DFT results

RPBE + transition-state theory with r2SCAN vibrations predicts that HfSi (Pnma) (0.2 at.% excess Si) (remark: the same calculation in r2SCAN missed its lab check on diffusion in compounds; a lower path may exist) has an Ea of the net-transport (non-tracer) diffusivity of Hf along b at 300 °C of 3.06 eV, a log₁₀ of the b-axis Hf diffusivity for net mass transport (not the tracer diffusivity) in cm²/s at 100 °C of -46.7, a log₁₀ of the b-axis Hf diffusivity for net mass transport (not the tracer diffusivity) in cm²/s at 300 °C of -32.3 and a log₁₀ of the b-axis Hf diffusivity for net mass transport (not the tracer diffusivity) in cm²/s at 400 °C of -28.3.